Compound; Case; Theory; Remark; Result
amorphous SiO2 surface with an OH density of 4.1 nm⁻²; "etch step (*O)2SiF2 + HF(g) + NH3(g) → (*O)SiF3 + *OH + NH3(g) (HF breaking the Si-O back bond, with NH3 as the proton's relay; once the site has reacted with 1 HF), reactant-state bonds at one Si centre: r(Si–F) = 1.57/1.58 Å, r(Si–O) = 1.59/1.61 Å, cell area = 1.45 nm²"; transition-state theory on HSE06-D3(BJ)//r2SCAN+rVV10; "r2SCAN+rVV10 missed its lab check on barriers; a higher saddle may lie on the way; one patch of a glass that a learned potential made; one site of one small amorphous model; the products lie above the transition state; the surface is metastable, as it has a lower form"; "log10 of the rate constant of crossing the barrier in s⁻¹ (from the adsorbed state, 25 °C) 1.5; log10 of the rate constant of crossing the barrier in s⁻¹ (from the adsorbed state, 250 °C) 6.1; log10 of the rate constant of crossing the barrier in s⁻¹ (from the adsorbed state, 600 °C) 8.6"
amorphous indium gallium zinc oxide with an atomic ratio of In:Ga:Zn = 3:1:2; "Zn atom (bonded to 4 O; 3.82 Å from the defect) at interstitial H (charge -1; as a hydroxyl; nearest metals In at 2.6 Å, In at 2.6 Å, Ga at 2.7 Å, Zn at 2.8 Å and In at 3.1 Å)"; LAK on r2SCAN geometries; "such values missed their lab check; a learned potential made the glass; it may ionize in a larger cell; metals trap two of the electrons, and in HSE06 such forms are almost never as stable as charge +1"; quadrupole coupling C_Q of ⁶⁷Zn 21.6 MHz
hydroxylated monoclinic HfO2(-111), with 2.3 terminal OH and 2.3 bridging OH per nm²; "band of the torsion of OH bonded to Hf (mixed with the Hf-O stretch of OH bonded to Hf; one mode per cell) at the reacting site before the step O-H* + SiMe2(NMe2)2 → O-SiMe2(NMe2)* + HNMe2, 1.3 nm² cell"; r2SCAN+rVV10; -; share of the named motion in the band 64 %
the gas-phase ion-pair formation e⁻ + NiPr → (CH3)2CN⁺ (rearranged) + H⁻ + e⁻; parent molecule: isopropylnitrene; B2GP-PLYP-D3(BJ)//ωB97X-D3(BJ); not checked against measurements; thermochemical threshold energy at 0 K 6.72 eV